Calculated properties

| Crystal | Theory | Length of the first reactant's molybdenum–chlorine bond undergoing reaction [Å] | First-reactant Mayer bond order for the Mo–Cl bond that undergoes reaction | First reactant's Hirshfeld charge on molybdenum [e] | d(H–N) of the reacting bond in the second reactant [Å] | Mayer bond index for the H-N bond that reacts in the second reactant |
|---|---|---|---|---|---|---|
| gas-phase formation of MoO(NH2)4 and HCl from MoO(NH2)3Cl and NH3 by protonolysis | ωB97X-D3(BJ) | 2.49 | 0.84 | 0.90 | 1.01 | 1.00 |